Calculated properties

Task: estimate the r2SCAN + SOC result for rhombohedral IO6Ra2Rb (No. 148).
Answer: spin-splitting energy ΔE (VB) 0.00 meV, linear-in-k valence-band spin-splitting parameter 0.00 eV Å, spin splitting ΔCB 0.00 meV and CB spin-splitting coefficient α 0.00 eV Å

Task: estimate the DFT-r2SCAN result for orthorhombic H2NaPd3 (No. 65).
Answer: unscreened plasma frequency 4.42 eV, r.m.s. Fermi speed 6.00 ×10⁵ m/s, ρ0 × λ 15.8 ×10⁻¹⁶ Ω m², smallest principal plasma frequency 3.49 eV, highest plasma frequency ωp in any direction 5.46 eV and ρ × λ (best axis) 10.3 ×10⁻¹⁶ Ω m²

Q: What does DFT-r2SCAN give for RbNaHg4 (P6/mmm)?
A: The Na quadrupolar coupling constant CQ (absolute value) is 1.82 MHz and the maximum sodium nuclear quadrupole resonance (NQR) frequency is 0.910 MHz.

Q: What does DFT-r2SCAN give for Mg2ZrFeRh4 (P4/mmm)?
A: The bulk modulus K is 167 GPa.

Task: estimate the DFT-r2SCAN result for tetragonal AgF6PbTl (No. 102).
Answer: number of 6s electrons per lead atom in filled states 1.9, Pb 6s-band center vs. VBM (occupied states) -5.41 eV, number of 6p electrons per lead atom in filled states 0.6, Pb 6p-band center vs. VBM (occupied states) -4.36 eV, number of 2p electrons per fluorine atom in filled states 5.6 and F 2p-band center vs. VBM (occupied states) -3.80 eV

Task: estimate the DFT-r2SCAN result for GaCrV3Se8 (R3m).
Answer: saturation magnetic polarisation Js 0.34 T

Q: What does DFT-r2SCAN give for Ba2Pd6GaP (R-3m)?
A: The ε2^inter(0.5 eV) is 30, the ε2^inter(0.75 eV) is 39, the ε2^inter(1 eV) is 34, the ε2^inter(1.25 eV) is 26, the ε2^inter(1.5 eV) is 19 and the ε2^inter(2 eV) is 15.

Q: What does DFT-r2SCAN give for HfPd7Sb2 (I4/mmm)?
A: The total DOS at the Fermi energy calculated with SOC is 0.30 per eV per atom.

Q: What does DFT-r2SCAN give for monoclinic CaF5Sb (No. 9)?
A: The energy above the convex hull is 61 meV/atom, the cohesive energy per atom is 4.46 eV/atom, the theoretical density is 3.67 g/cm^3 and the ΔHf (incl. SOC) is -3.169 eV/atom.

Q: What does DFT-r2SCAN give for orthorhombic HfPdSi (No. 62)?
A: The EFG Vzz (Hf) is -7.88 ×10²¹ V/m², the (Vxx − Vyy)/Vzz at the Hf site is 0.00, the Hf quadrupolar coupling constant CQ (absolute value) is 642 MHz, the maximum hafnium nuclear quadrupole resonance (NQR) frequency is 138 MHz, the EFG Vzz (Pd) is -2.06 ×10²¹ V/m² and the (Vxx − Vyy)/Vzz at the Pd site is 0.34.

Task: estimate the DFT-r2SCAN result for trigonal F6Fr2Ge (No. 164).
Answer: theoretical bandgap 6.88 eV

Q: What does r2SCAN+U+rVV10 give for tetragonal Cl6Cs2IMn (No. 139)?
A: The net magnetic moment μ is 0.00 μB/atom.

Task: estimate the r2SCAN+rVV10 result for orthorhombic CrIrTe (No. 63).
Answer: dNN(Cr–Cr) 2.53 Å, nearest-neighbour Cr–Ir distance 2.57 Å and nearest-neighbour Ir–Te distance 2.66 Å

Task: estimate the DFT-r2SCAN result for smithsonite (CO3Zn).
Answer: in-plane (ab) electron effective mass 0.59 m_e and effective mass of electrons along the crystallographic c axis 1.1 m_e

Q: What does r2SCAN+rVV10 give for monoclinic C3H3AgN2O3S (No. 14)?
A: The elastic tensor component C44 is 13.8 GPa, the elastic tensor component C55 is 22.2 GPa, the elastic tensor component C66 is 8.2 GPa, the elastic tensor component C15 is 2.4 GPa, the elastic tensor component C25 is 9.9 GPa and the elastic tensor component C35 is 37.6 GPa.

Q: What does DFT-r2SCAN give for tetragonal MgRh4Si3Y2 (No. 115)?
A: The bulk modulus K is 149 GPa.